Calculated properties

When MoO3 (orthorhombic, Pnma) is measured, the density is 4.69 g/cm³. At the r²SCAN+U level, MoO3 (space group P4/ncc) shows a density of 4.38 g/cm³ and an energy above competing phases of 18 meV/atom.

At the r²SCAN+rVV10 level, KBa₂CrTe₅ (space group P2₁/m, no. 11) shows a formation energy of -1.3 eV per atom.

At the r²SCAN+U fit to orders, mean field level, LiFeF₄ (space group I4₁md, no. 109) (transition: Néel) shows a mean-field Néel temperature by the fit to orders of 166 K.

At the r2SCAN meta-GGA level, MnTiSe₂ (space group P3̄m1, no. 164) shows a largest atomic moment of 4.26 μB, a magnetisation of 0.00 T and a lead of parallel spins over the best other order of -113 meV per magnetic atom.

At the HSE06 hybrid DFT level, K₂MoCl₄ (space group P4/mmm, no. 123) shows a calculated band gap of 3.3 eV.

At the r²SCAN+rVV10 level, RbBeCl3 (space group P31) shows a net magnetic moment of 0.0 μB per atom.

According to GGA-PBEsol, SmCd₃ (space group P6₃/mmc, no. 194) has a formation energy of -0.3 eV per atom.

According to HSEsol, SrHg₂ZnO₄ (space group I222, no. 23) has a formation energy of -1.2 eV per atom.

According to r2SCAN meta-GGA, BaZn₂Al₂ (space group I4/mmm, no. 139) has a density of 4.82 g/cm³, an energy above competing phases of 0 meV/atom, a cohesive energy of 2.71 eV/atom and a states at Fermi level of 0.39 per eV per atom.

At the r2SCAN meta-GGA level, B2 YZn (space group Pm3̄m, no. 221) shows a shear modulus of 38 GPa and a Young's modulus of 95 GPa.

According to r²SCAN+rVV10, Cs2PdBr3Cl (space group Amm2) has a net magnetic moment of 0.0 μB per atom.

At the GGA-PBE level, CsPrTe₂ (space group R3̄m, no. 166) shows a density of 5.11 g/cm³ and an energy above competing phases of -79 meV/atom.

According to r²SCAN+U, NiF₃ (space group P6/mmm, no. 191) has a volume of 14 Å³ per atom.

At the r2SCAN meta-GGA level, Li3SmTl4 (space group Cmcm) shows a density of 8.99 g/cm³, an energy above competing phases of 22 meV/atom and a states at Fermi level of 0.40 per eV per atom.

At the r²SCAN+rVV10 level, ScHCl₂ (space group P6₃/mmc, no. 194) shows a formation energy of -1.9 eV per atom.

According to r2SCAN meta-GGA, Cs₂MgSi₄ (space group I222, no. 23) has a density of 2.27 g/cm³, an energy above competing phases of 164 meV/atom and a cohesive energy of 3.08 eV/atom.